{"compound": "amorphous InGaZnO₄ generated with a cooling rate of 3 K/ps", "system": "In atom (bonded to 6 O; 2.50 Å from the defect) at interstitial H (charge -1; as H on metal; nearest metals Zn at 1.6 Å, Zn at 1.9 Å, In at 2.5 Å, Zn at 2.7 Å and In at 2.8 Å)", "method": "HSE06 on r²SCAN geometries", "remark": "such values missed their lab check, which had only other elements; a learned potential made the glass; usually not the lowest form at this charge; includes a lasting rearrangement of the glass", "quadrupole coupling C_Q of ¹¹⁵In [MHz]": 228}